DFT results

[LAK on r2SCAN geometries] amorphous In-Ga-Zn oxide (In:Ga:Zn = 3:1:2), 36 In atoms, defect-free, quenched sample 4 (remark: such values missed their lab check, which had only other elements; a learned potential made the glass): average magnitude of the ¹¹⁵In quadrupole coupling constant C_Q over all In atoms = 218 MHz, mean absolute ¹¹⁵In quadrupolar coupling constant C_Q over the 16 sites coordinated by 5 O atoms = 241 MHz, mean absolute ¹¹⁵In quadrupolar coupling constant C_Q over the 19 sites coordinated by 6 O atoms = 192 MHz
[r2SCAN with semicore states] amorphous In-Ga-Zn oxide (In:Ga:Zn = 5:1:6), 30 In atoms, defect-free, quenched sample 2 (remark: such values missed their lab check, which had only other elements; a learned potential made the glass): average magnitude of the ¹¹⁵In quadrupole coupling constant C_Q over all In atoms = 204 MHz, mean absolute ¹¹⁵In quadrupolar coupling constant C_Q over the 14 sites coordinated by 5 O atoms = 237 MHz, mean absolute ¹¹⁵In quadrupolar coupling constant C_Q over the 13 sites coordinated by 6 O atoms = 173 MHz
[HSE06 on r2SCAN geometries] amorphous In-Ga-Zn oxide (In:Ga:Zn = 1:2:1), 18 In atoms, defect-free, quenched sample 4 (remark: such values missed their lab check, which had only other elements; a learned potential made the glass): average magnitude of the ¹¹⁵In quadrupole coupling constant C_Q over all In atoms = 205 MHz, mean absolute ¹¹⁵In quadrupolar coupling constant C_Q over the 7 sites coordinated by 5 O atoms = 221 MHz, mean absolute ¹¹⁵In quadrupolar coupling constant C_Q over the 11 sites coordinated by 6 O atoms = 195 MHz
[r2SCAN with semicore states] amorphous oxide with a metal composition of In:Ga:Zn = 4:1:1, 48 In atoms, quenched sample no. 3, free of defects (remark: such values missed their lab check, which had only other elements; a learned potential made the glass): average magnitude of the ¹¹⁵In quadrupole coupling constant C_Q over all In atoms = 225 MHz, mean absolute ¹¹⁵In quadrupolar coupling constant C_Q over the 17 sites coordinated by 5 O atoms = 264 MHz, mean absolute ¹¹⁵In quadrupolar coupling constant C_Q over the 29 sites coordinated by 6 O atoms = 202 MHz
[r2SCAN] low-density amorphous InGaZnO4 (5.53 g/cm³), 24 In atoms, quenched sample no. 8, free of defects (remark: such values missed their lab check, which had only other elements; a learned potential made the glass): average magnitude of the ¹¹⁵In quadrupole coupling constant C_Q over all In atoms = 208 MHz, mean absolute ¹¹⁵In quadrupolar coupling constant C_Q over the 13 sites coordinated by 5 O atoms = 230 MHz, mean absolute ¹¹⁵In quadrupolar coupling constant C_Q over the 10 sites coordinated by 6 O atoms = 188 MHz
[LAK on r2SCAN geometries] non-crystalline In-Zn oxide of metal composition In:Zn = 5:1, 60 In atoms, quenched sample no. 1, free of defects (remark: such values missed their lab check, which had only other elements; a learned potential made the glass): average magnitude of the ¹¹⁵In quadrupole coupling constant C_Q over all In atoms = 208 MHz, mean absolute ¹¹⁵In quadrupolar coupling constant C_Q over the 3 sites coordinated by 4 O atoms = 208 MHz, mean absolute ¹¹⁵In quadrupolar coupling constant C_Q over the 19 sites coordinated by 5 O atoms = 225 MHz, mean absolute ¹¹⁵In quadrupolar coupling constant C_Q over the 38 sites coordinated by 6 O atoms = 200 MHz
[r2SCAN with semicore states] amorphous oxide with a metal composition of In:Ga:Zn = 4:2:3, 32 In atoms, quenched sample no. 5, free of defects (remark: such values missed their lab check, which had only other elements; a learned potential made the glass): average magnitude of the ¹¹⁵In quadrupole coupling constant C_Q over all In atoms = 216 MHz, mean absolute ¹¹⁵In quadrupolar coupling constant C_Q over the 15 sites coordinated by 5 O atoms = 230 MHz, mean absolute ¹¹⁵In quadrupolar coupling constant C_Q over the 16 sites coordinated by 6 O atoms = 193 MHz
[r2SCAN with semicore states] amorphous oxide with a metal composition of In:Ga:Zn = 2:3:1, 24 In atoms, quenched sample no. 2, free of defects (remark: such values missed their lab check, which had only other elements; a learned potential made the glass): average magnitude of the ¹¹⁵In quadrupole coupling constant C_Q over all In atoms = 208 MHz, mean absolute ¹¹⁵In quadrupolar coupling constant C_Q over the 9 sites coordinated by 5 O atoms = 209 MHz, mean absolute ¹¹⁵In quadrupolar coupling constant C_Q over the 14 sites coordinated by 6 O atoms = 206 MHz
[r2SCAN] amorphous oxide with a metal composition of In:Ga:Zn = 1:3:2, 12 In atoms, quenched sample no. 2, free of defects (remark: such values missed their lab check, which had only other elements; a learned potential made the glass): average magnitude of the ¹¹⁵In quadrupole coupling constant C_Q over all In atoms = 208 MHz, mean absolute ¹¹⁵In quadrupolar coupling constant C_Q over the 6 sites coordinated by 5 O atoms = 221 MHz, mean absolute ¹¹⁵In quadrupolar coupling constant C_Q over the 6 sites coordinated by 6 O atoms = 194 MHz
[LAK on r2SCAN geometries] amorphous oxide with a metal composition of In:Ga:Zn = 3:2:1, 36 In atoms, quenched sample no. 2, free of defects (remark: such values missed their lab check, which had only other elements; a learned potential made the glass): average magnitude of the ¹¹⁵In quadrupole coupling constant C_Q over all In atoms = 211 MHz, mean absolute ¹¹⁵In quadrupolar coupling constant C_Q over the 16 sites coordinated by 5 O atoms = 208 MHz, mean absolute ¹¹⁵In quadrupolar coupling constant C_Q over the 18 sites coordinated by 6 O atoms = 204 MHz
[r2SCAN] non-crystalline In-Zn oxide of metal composition In:Zn = 1:2, 24 In atoms, quenched sample no. 2, free of defects (remark: such values missed their lab check, which had only other elements; a learned potential made the glass): average magnitude of the ¹¹⁵In quadrupole coupling constant C_Q over all In atoms = 177 MHz, mean absolute ¹¹⁵In quadrupolar coupling constant C_Q over the 10 sites coordinated by 5 O atoms = 176 MHz, mean absolute ¹¹⁵In quadrupolar coupling constant C_Q over the 12 sites coordinated by 6 O atoms = 173 MHz
[r2SCAN] amorphous oxide with a metal composition of In:Ga:Zn = 3:1:1, 42 In atoms, quenched sample no. 1, free of defects (remark: such values missed their lab check, which had only other elements; a learned potential made the glass): average magnitude of the ¹¹⁵In quadrupole coupling constant C_Q over all In atoms = 186 MHz, mean absolute ¹¹⁵In quadrupolar coupling constant C_Q over the 21 sites coordinated by 5 O atoms = 181 MHz, mean absolute ¹¹⁵In quadrupolar coupling constant C_Q over the 20 sites coordinated by 6 O atoms = 184 MHz
[LAK on r2SCAN geometries] non-crystalline In-Zn oxide of metal composition In:Zn = 2:1, 48 In atoms, quenched sample no. 2, free of defects (remark: such values missed their lab check, which had only other elements; a learned potential made the glass): average magnitude of the ¹¹⁵In quadrupole coupling constant C_Q over all In atoms = 187 MHz, mean absolute ¹¹⁵In quadrupolar coupling constant C_Q over the 20 sites coordinated by 5 O atoms = 184 MHz, mean absolute ¹¹⁵In quadrupolar coupling constant C_Q over the 27 sites coordinated by 6 O atoms = 189 MHz
[LAK on r2SCAN geometries] amorphous oxide with a metal composition of In:Ga:Zn = 2:1:1, 36 In atoms, quenched sample no. 7, free of defects (remark: such values missed their lab check, which had only other elements; a learned potential made the glass): average magnitude of the ¹¹⁵In quadrupole coupling constant C_Q over all In atoms = 182 MHz, mean absolute ¹¹⁵In quadrupolar coupling constant C_Q over the 3 sites coordinated by 4 O atoms = 266 MHz, mean absolute ¹¹⁵In quadrupolar coupling constant C_Q over the 17 sites coordinated by 5 O atoms = 170 MHz, mean absolute ¹¹⁵In quadrupolar coupling constant C_Q over the 16 sites coordinated by 6 O atoms = 180 MHz
[HSE06 on r2SCAN geometries] amorphous In-Ga-Zn oxide (In:Ga:Zn = 5:1:3), defect-free (remark: such values missed their lab check, which had only other elements; a learned potential made the glass): ensemble average of the mean ¹¹⁵In C_Q magnitude over 4 quenched structures = 206 MHz, lower end of the range of mean ¹¹⁵In C_Q magnitudes across 4 quenched samples = 187 MHz, mean absolute ¹¹⁵In quadrupolar coupling constant C_Q (maximum of 4 quenched samples) = 218 MHz, scatter (1σ) of the mean size of the quadrupole coupling C_Q of ¹¹⁵In (over 4 quenched samples) = 13 MHz
[HSE06 on r2SCAN geometries] amorphous In-Ga-Zn oxide (In:Ga:Zn = 1:1:4), 12 In atoms, defect-free, quenched sample 4 (remark: such values missed their lab check, which had only other elements; a learned potential made the glass): average magnitude of the ¹¹⁵In quadrupole coupling constant C_Q over all In atoms = 214 MHz, mean absolute ¹¹⁵In quadrupolar coupling constant C_Q over the 5 sites coordinated by 5 O atoms = 237 MHz, mean absolute ¹¹⁵In quadrupolar coupling constant C_Q over the 7 sites coordinated by 6 O atoms = 197 MHz
[LAK on r2SCAN geometries] non-crystalline In-Ga oxide of metal composition In:Ga = 3:1, 54 In atoms, quenched sample no. 2, free of defects (remark: such values missed their lab check, which had only other elements; a learned potential made the glass): average magnitude of the ¹¹⁵In quadrupole coupling constant C_Q over all In atoms = 217 MHz, mean absolute ¹¹⁵In quadrupolar coupling constant C_Q over the 20 sites coordinated by 5 O atoms = 233 MHz, mean absolute ¹¹⁵In quadrupolar coupling constant C_Q over the 31 sites coordinated by 6 O atoms = 197 MHz